Q: What does r2SCAN+rVV10 give for a gain peak (mostly the antisymmetric C-H stretch of CH3 bonded to C) in the infrared difference spectrum (after less before, reacting groups only, field normal to the surface, 20 cm-1 line width) of the step O-H* + Si(nPr)Cl3 → O-Si(nPr)Cl2* + HCl on amorphous SiO2 with a surface OH density of 4.1 nm⁻² (simulation cell of 1.5 nm²) (remark: not checked against measurements; one small patch, and a learned potential made the glass; the product may have lower forms)?
A: The IR intensity gain per cell, expressed as a single line of equal peak height is 17 km/mol.

Q: What does r2SCAN+rVV10 give for a gain peak (mostly the C-H stretch of CH3 bonded to O) in the infrared difference spectrum (after less before, reacting groups only, field normal to the surface, 20 cm-1 line width) of the step O-H* + Hf(MeCp)2Me(OMe) → O-Hf(MeCp)2(OMe)* + CH4 on hydroxylated α-Al2O3(0001), with 15.3 bridging OH per nm² (1.4 nm² cell) (remark: not checked against measurements; the product may have lower forms)?
A: The IR intensity gain per cell, expressed as a single line of equal peak height is 16 km/mol.

Q: What does r2SCAN+rVV10 give for a gain peak (mostly the N-C stretch of CH2 bonded to C and N) in the infrared difference spectrum (after less before, reacting groups only, field normal to the surface, 20 cm-1 line width) of the step Si-H* + Hf(NEtMe)4 → Si-NEtMe* + HfH(NEtMe)3 on (2×1)-reconstructed Si(100) surface with each dimer atom capped by a single H (simulation cell of 1.2 nm²) (remark: not checked against measurements; this method's intensities are noisy on Si and Ge, and weak ones by twofold or more; the product may have lower forms)?
A: The IR intensity gain per cell, expressed as a single line of equal peak height is 2.6 km/mol.

Q: What does r2SCAN+rVV10 give for a gain peak (mostly the O-H stretch of hydrogen-bonded OH bonded to Ge) in the infrared difference spectrum (after less before, reacting groups only, field normal to the surface, 20 cm-1 line width) of the step O-H* + Hf(NMe2)4 → O-Hf(NMe2)3* + HNMe2 on 2×1-reconstructed (100) face of germanium with each row consisting of identically oriented OH–Ge–Ge–H dimers (simulation cell of 1.3 nm²) (remark: not checked against measurements; this method's intensities are noisy on Si and Ge, and weak ones by twofold or more; the product may have lower forms)?
A: The IR intensity gain per cell, expressed as a single line of equal peak height is 240 km/mol.